Calculated properties

| Crystal | Symmetry | Case | Method | Lowest zone-center optical phonon frequency (negative if imaginary) [1/cm] |
|---|---|---|---|---|
| C14H12N2O4 | P-1 | at 6 GPa | r²SCAN+D3(BJ) | 89.07 |